Computed values

Within ωB97M-V/SMD//B3LYP-D4 with no outer waters, WO₂Cl(OH)₃²⁻ (aq) (six-coordinate, distorted octahedral, singlet spin state) is found to have a Wiberg bond order from W to Cl of 0.21, a lowest Wiberg bond order from W to oxo of 1.52, a highest Wiberg bond order from W to oxo of 1.60, a lowest Wiberg bond order from W to hydroxide of 0.56 and a highest Wiberg bond order from W to hydroxide of 0.68.